Simulation summary

At the HISS level, the (001) Ga3ZnLa surface (P21/m, no. 11) (slab thickness = 17.1 Å) shows a calculated Eg of 0.00 eV.